Computed values

## Au2O3 (gold oxide) (No. 43), Nd dopant on an Au site
DD-RSH-CAM results
remark: 4f levels left out
donor level (+/0) above E_v: 1.27 eV
donor level (+/0) below E_c: 1.82 eV